| crystal | symmetry | case | functional | result |
|---|---|---|---|---|
| HgAlSI | P3m1 | - | HSE06+D3 | calculated band gap 1.5 eV |
| Rb₃KSeTe | R3m, rhombohedral | - | hybrid DFT (HSE06) | calculated band gap 2.5 eV |
| V₂ZnO₆ | Amm2, orthorhombic | biaxially strained by -1% in the (001) plane | HSE06+BSE | E_B of the lowest-lying direct exciton 1.282 eV; photon energy of the first optically allowed exciton resonance 2.224 eV |
| V₃ZrB₄ | Pmm2, orthorhombic | - | LAK | DOS within ~0.2 eV of E_F 0.301 states/eV per atom |